Computed values

Within r2SCAN + Landauer transport, interstitial C at the asymmetric 53° grain boundary (12 -10 -2 3)/(-4 -6 10 13) in hcp Ru (site ranked 104 of 123 from the most stable by a learned potential, 0.77 solute atoms per nm²) (remark: this method missed its lab check on pure metals' clean boundaries) is found to have a segregation-induced change in GB specific resistance of -0.017 fΩ m², an area-normalized resistance of 0.770 fΩ m², an averaged electron reflection probability from the (12 -10 -2 3)-oriented grain of 51.3 %, an averaged electron reflection probability from the (-4 -6 10 13)-oriented grain of 58.6 % and a G/A (Landauer) of 0.7139 ×10¹⁵ S/m².

A surface Ir atom (bonded to 9 Ir, and to I of the adsorbate; 0.1 Å above the adsorbate-free surface's top heavy atom; one of 2 alike) beside intact adsorbed SiH2I2 on pristine Ir(111) (areal coverage of 0.98 per square nanometer) was studied in PBEsol ΔSCF on r2SCAN+rVV10 geometries (remark: its lab check passed, but had no case like this; at best metastable, as a reacted form is lower), where its binding energy of the Ir 4f7/2 photoemission line (zero at the Fermi level, calibrated using one measured line) equals 60.52 eV and its Ir 4f7/2 binding energy shift relative to the substrate peak equals -0.29 eV.